Q: What does r2SCAN give for Li on the Mg site (Li(Mg)) (next to 12 Mg) in Mg₇Sb (space group Fm3̄m, cubic) (1/28 substitution)?
A: The energy of substitution is 0.08 eV.

Task: estimate the PBEsol result for Sn₃Pb₃Se₂Te₄ (space group C2/m, monoclinic).
Answer: formation enthalpy -0.37 eV atom⁻¹

Task: estimate the HSE06 result for a (112̄0) slab of Cu₂AuLa (space group R3m, rhombohedral) (8.6 Å thick film).
Answer: theoretical bandgap energy 0.00 eV

Q: What does TASK give for P on the O site (P(O)) in cubic perovskite ZrBaO₃ (doped with 4.17% phosphorus)?
A: The total magnetization of the cell is 0.997 Bohr magnetons and the maximum spin magnetic moment on a single atom is 0.360 Bohr magnetons.

Task: estimate the r2SCAN result for FeZrH (space group Pmma, orthorhombic).
Answer: average nearest-neighbor distance ⟨d_NN⟩ 1.941 Å and avg. distance from Zr to its 4 NNs 2.326 Å

Task: estimate the HSE06 result for Ti incorporated on the I sublattice (site 2 of 2) in a sheet of LiInI$_{4}$O$_{12}$ (site fraction 1/8) (remark: doubtful).
Answer: CBM depth below vacuum 4.54 eV

Q: What does LDA give for Se on the N site (Se(N)) (site 2 of 2) in wurtzite-derived BeSiN₂ (1/32 substitution)?
A: The total magnetization of the cell is 0.999 Bohr magnetons and the maximum spin magnetic moment on a single atom is 0.141 Bohr magnetons.

Task: estimate the r2SCAN+D3(BJ) result for Ta4Ru (space group I4/m).
Answer: D(E) averaged from about 0.2 eV below to about 0.2 eV above E_F 0.585 states/eV per atom

Q: What does optB88-vdW give for ZnPdYGe₂ (space group I4̄m2, tetragonal)?
A: The D(E) averaged from about 0.4 eV below to about 0.4 eV above E_F is 0.231 states/eV per atom.

Q: What does TASK give for a (110) slab of In₂GeS (space group I4̄2d, tetragonal) (8.5 Å thick film)?
A: The CBM depth below vacuum is 3.23 eV.

Q: What does LDA give for Ni₅Si (space group P6̄2m, hexagonal)?
A: The D(E) averaged from about 0.2 eV below to about 0.2 eV above E_F is 1.247 states/eV per atom.

Task: estimate the TM result for TaZrLaN₃ (space group P2₁/m, monoclinic).
Answer: D(E) averaged from about 0.4 eV below to about 0.4 eV above E_F 0.321 states/eV per atom

Task: estimate the r2SCAN+D4 result for a neutral H-site vacancy (V(H)) (4-fold site) in Na₂CsH₃ (space group Immm, orthorhombic) (calculated in a cell of 30 atoms).
Answer: theoretical largest gap near E_F 2.041 eV and theoretical occupied-unoccupied gap 0.924 eV

Task: estimate the PBEsol result for Hf on the Co site (Hf(Co)) in ZrCo₂Si₂ (space group I4/mmm, tetragonal) (1/10 substitution).
Answer: energy of substitution 2.19 eV

Q: What does r2SCAN give for a neutral N-site vacancy (V(N)) (site 4 of 5) in Zr₃Hf₃CN₅ (space group Pmm2, orthorhombic) (pure-element reservoirs, 24-atom supercell)?
A: The formation energy is 3.65 eV.

Task: estimate the PBEsol result for a neutral Hf-site vacancy (V(Hf)) in NbTa₂HfC₄ (space group Pmm2, orthorhombic) (pure-element reservoirs, 32-atom supercell) (remark: doubtful).
Answer: formation energy 6.01 eV

Task: estimate the r2SCAN+rVV10 result for a (100) slab of SnCoY (space group Pnma, orthorhombic) (14.4 Å thick film).
Answer: surface energy 1.68 J m-2

Q: What does LDA give for neutral C at an interstitial site (Cᵢ) in SnTi₄Te₈ (space group R3̄m, rhombohedral) (calculated in a cell of 26 atoms) (remark: doubtful)?
A: The total magnetization of the cell is 0.000 Bohr magnetons and the maximum spin magnetic moment on a single atom is 0.000 Bohr magnetons.

Q: What does PBEsol give for a (100) slab of CuRu₂O₆ (space group P4₂/mnm, tetragonal) (6.7 Å thick film)?
A: The D(E) averaged from about 0.2 eV below to about 0.2 eV above E_F is 0.687 states/eV per atom.

Task: estimate the rev-vdW-DF2 result for a free-standing 2D crystal of ReWS₄ (space group P1̄, triclinic) (thickness 1 layer).
Answer: E_vac − E_VBM 5.86 eV

Task: estimate the HSE12s result for Mg5Au6Ga (space group C2/m) (remark: doubtful).
Answer: D(E) averaged from about 0.4 eV below to about 0.4 eV above E_F 0.278 states/eV per atom

Q: What does HSE06 give for a neutral Al vacancy in Ti3AlO (space group Cmcm) (30-atom cell, from the pure elements) (remark: doubtful: it includes the strain energy of another functional's geometry)?
A: The formation energy is 3.09 eV.

Task: estimate the HISS result for the (11-20) surface of Co2NiAl3 (space group P3m1) (5.4 Å film).
Answer: work function Φ 4.28 eV

Task: estimate the MACE-MPA-0 (machine-learned potential) result for Sn₃In₈ (space group C2/m, monoclinic) (remark: doubtful: it relaxed to a cell whose proportions differ from the given one's by over 8%).
Answer: V/N 27.4 Å3/atom